DFT results

We ran r²SCAN+rVV10 on AgFO₃S (C2/m, monoclinic) and found that its exfoliation energy without relaxing the layer is 26.9 meV/Å², its layer spacing in the crystal is 4.54 Å and its shortest contact between layers is 2.93 Å.